Formula	Space group	Case	Method	Remark	Result
ruthenium monoaluminide	Pm-3m	unsupported 1.9-nm-thick nanosheet with (110) faces, made, 9 layers of atoms, upper face decorated with ordered nitrogen adatoms (7.9 nm⁻²), J ∥ [1-10], T = 300 K	RPBE on rescaled r²SCAN geometries	not checked against measurements	ballistic conductance normalised to width 17.6 G₀/nm; ballistic conductance normalised to cross-sectional area 0.708 ×10¹⁵ S/m²; ballistic G/A as a fraction of the bulk value 0.533; σ/σ_bulk (same constant τ) 0.334
H_i near the interfaces of the Hf0.5Zr0.5O2/SiO2/Si(001) stack	-	0.3 Å into the amorphous SiO2 from interface 4, the lower (001) face of Si against SiO2, bonded to 1 O at charge +1, bonded to 1 Si at charge -1, Fermi level at the VBM of Si, against H2 molecules	HSE06	one site in one model; its depth differs with its charge; not checked against measurements	formation energy of the -1 charge state 1.35 eV
the reaction RhCl(PF3)2* + SiCl3* → Rh(PF3)2* + SiCl4* on Si-terminated MnP-type RhSi(011) (axes b < a < c)	-	-	r²SCAN+rVV10//rev-vdW-DF2	this method puts whole depositions too far uphill	reaction energy at infinite separation of the adsorbed species 0.83 eV
zinc-blende SiGe	F-43m	interstitial W, an ordered alloy, in its lowest form at each charge	r²SCAN	not checked against measurements	defect relaxation volume in charge state +1 at E_F = E_VBM 7.4 Å3; relaxation volume in charge state +1 with the Fermi level at the conduction band minimum 4.6 Å3; linear strain dependence of the formation energy under in-plane biaxial tension on (001), defect charge +1, Fermi level pinned at the valence band edge -51 meV/%; strain derivative of the defect formation energy for uniaxial stress along [110] (tensile strain positive), charge state +1, E_F at the VBM, minimum over defect orientations -25 meV/%; max ∂E_form/∂ε for [110] uniaxial stress, tension positive, maximum taken over orientations, charge state q = +1, ε_F = VBM -24 meV/%
amorphous Ga-Zn oxide (Ga:Zn = 2:1)	-	Ga atom (bonded to 4 O; 2.36 Å from the defect) at an O vacancy holding one H (charge -1; as H on metal; the missing O was bonded to 3 Ga; nearest metals Ga at 1.8 Å, Ga at 2.4 Å, Ga at 2.5 Å, Ga at 2.6 Å and Zn at 3.0 Å)	r²SCAN	not checked against measurements; a learned potential made the glass; metals trap two of the electrons, and in HSE06 such forms are almost never as stable as charge +1; without the cell's charged background, about 0.2 eV higher per unit of positive charge; with the core hole its sign may differ	initial-state contribution to the Ga 1s binding energy shift from the average over Ga atoms in the defect-free film -0.23 eV; change in the atom's initial-state Ga 1s binding energy on introducing the defect 0.08 eV
clean (110)-oriented NiAl surface	-	Sn atom (bonded to Ni of the surface) of intact adsorbed SnCl4, surface coverage 1.08 nm⁻²	r²SCAN ΔSCF on r²SCAN+rVV10 geometries	its lab check passed, but had no case like this; partly dissociated, with a bond stretched by over 18%; its calibration, in a metal, may not carry over; at best metastable, as a reacted form is lower	Sn 3d5/2 XPS peak position on a Fermi-referenced binding-energy scale calibrated with one measured line 485.66 eV
non-crystalline In–Ga–Zn oxide with [In]:[Ga]:[Zn] = 2:3:1	-	O atom (bonded to 1 In and 2 Ga; 3.34 Å from the defect) at interstitial H (charge -1; as a hydroxyl; nearest metals Ga at 2.5 Å, Ga at 2.7 Å, In at 2.8 Å, In at 3.0 Å and Ga at 3.2 Å)	LAK on r²SCAN geometries	such values missed their lab check; a learned potential made the glass; it may ionize in a larger cell; metals trap two of the electrons, and in HSE06 such forms are almost never as stable as charge +1	NQCC C_Q for ¹⁷O 3.89 MHz
the aqueous cleavage of the In-As bond of In(OH)2(H2O)-AsH2 (a cluster model of InAs) by HBr	-	3 further explicit waters, etchant at 1 mol/L, its parts already together, a path on which the metal first binds the new group	ωB97M-V/C-PCM//B3LYP-D4	this method missed its lab check; includes the metal's uptake of water; the metal may hold too few waters	ΔG(separated reactants → reactant complex) at 25 °C -68.2 kJ mol⁻¹; ΔG‡(TS1) vs. separated reactants (In–Br formation, 25 °C) -53.7 kJ mol⁻¹; Gibbs free energy at 25 °C of intermediate Int1 (after the metal binds a new ligand other than water, before bond cleavage) referenced to the infinitely separated reactants -91.2 kJ mol⁻¹; G_rel of the 2nd TS (3 H transfers, T = 25 °C, zero at isolated reactants) 26.6 kJ mol⁻¹; ΔG(separated reactants → Int2) at 25 °C, with the bond still intact and a new ligand other than water on the metal -17.2 kJ mol⁻¹; ΔG‡ for In-As bond cleavage via TS3 measured from the separated reactants at 25 °C -14.2 kJ mol⁻¹
the reaction Si3H8* → SiH3SiHSiH3* + H* on Si-terminated TiSi(210) (axes b < c < a)	-	-	optB88-vdW//rev-vdW-DF2	not checked against measurements; an adsorbate has partly split	reaction energy at infinite separation of the adsorbed species -0.06 eV
an isolated pair of neutral Se and Os atoms	-	lowest electronic state found, relative to the separate atoms	scalar-relativistic r²SCAN	not checked against measurements	V(r = 0.35 Å) 8837.3 eV; V(r = 0.4 Å) 6045.1 eV; V(r = 0.45 Å) 4264.8 eV; V(r = 0.5 Å) 3052.6 eV; V(r = 0.6 Å) 1593.9 eV; V(r = 0.7 Å) 888.4 eV
pristine Cu(111)	-	reaction Hf(NMe2)4 → Hf(NMe2)3* + NMe2* (Hf(NMe2)4 = tetrakis(dimethylamido)hafnium) at a full inhibitor layer of pyridine (bound by pyridine → C5H4N* + ½ H2; 4.7 per nm²), A = 1.48 nm², P = 10 Pa	transition-state theory on rev-vdW-DF2//r²SCAN+rVV10	not checked against measurements; from a constrained structure, not a true saddle; the inhibitors move aside, over an unknown barrier; with estimated vibrations	lg(k/s⁻¹) for the reaction starting from the adsorbed state, 250 °C -32.4
a parallel bilayer of InSe midway between AbbA BccB and AbbA CaaC stacking	-	under a vertical pressure of 4 GPa, sites lettered from the bottom, anions in capitals	optB86b-vdW	not checked against measurements; sensitive to the choice of valence shells	energy (enthalpy) relative to AbbA BccB stacking 67.13 meV per unit cell; van der Waals gap (distance between facing atomic planes) 2.685 Å